[PBEsol+D3] GaBP2 in No. 160, neutral Ga vacancy, 28-atom supercell, referenced to the pure elements (remark: doubtful: it includes the strain energy of another functional's geometry): formation enthalpy = 1.56 eV
[DFT (r2SCAN)] Mg2CdHgTe4 in No. 6, neutral Te antisite on the Hg site, 32-atom supercell, referenced to the pure elements: formation enthalpy = 1.85 eV
[DFT (r2SCAN)] Ga6PSb5 in P1, neutral Ga-on-Sb antisite (site 5 of 5), 24-atom cell, from the pure elements (remark: doubtful: it includes the strain energy of another functional's geometry): formation enthalpy = 1.13 eV
[PET-OMAD-S (machine-learned potential)] ZrTi5N6 in No. 164, neutral Ti vacancy (site 1 of 3), 48-atom supercell, referenced to the pure elements: formation enthalpy = 4.06 eV
[PET-OMAD-S (machine-learned potential)] Cd5Zn5S2Te8 in No. 1, neutral Zn vacancy (site 5 of 5), 40-atom supercell, referenced to the pure elements: formation enthalpy = 1.90 eV
[DFT (LDA)] NbMo2S3Se3 in No. 156, neutral S vacancy (site 1 of 3), 36-atom supercell, referenced to the pure elements (remark: doubtful: it includes the strain energy of another functional's geometry): formation enthalpy = 3.43 eV
[DFT (LDA)] Al2Ga2PAs3 in No. 6, neutral Al antisite on the As site (site 1 of 3), 32-atom supercell, referenced to the pure elements (remark: doubtful: it includes the strain energy of another functional's geometry): formation enthalpy = 2.95 eV
[DFT (r2SCAN)] Sn3Si3N8 in No. 174, neutral N vacancy (next to 2 Si), 28-atom supercell, referenced to the pure elements (remark: doubtful: the cell's symmetry or starting geometry may have kept it from a lower structure): formation enthalpy = 3.33 eV
[DFT (r2SCAN)] Ta3Ge2Si4 in No. 5, neutral Si vacancy (next to 5 Si and 5 Ta), 27-atom supercell, referenced to the pure elements (remark: doubtful: it includes the strain energy of another functional's geometry): formation enthalpy = 2.08 eV
[DFT (LDA)] rock-salt hafnium nitride, neutral native N interstitial, Hf-rich case, periodic cell with 32 atoms (remark: doubtful: it includes the strain energy of another functional's geometry): formation enthalpy = 6.85 eV
[DFT (LDA)] InBAs2 in No. 156, neutral As vacancy (3-fold site), 36-atom supercell, referenced to the pure elements (remark: doubtful: it includes the strain energy of another functional's geometry): formation enthalpy = -0.41 eV
[DFT (PBEsol)] ZrVF6 in No. 139, neutral native F interstitial, 32-atom supercell, referenced to the pure elements: formation enthalpy = -2.81 eV